First-principles data

1. fluorite CaF₂, neutral interstitial hydrogen atom (Hᵢ), Ca-rich case, periodic cell with 24 atoms: DFT-PBEsol formation energy E_f 2.5 eV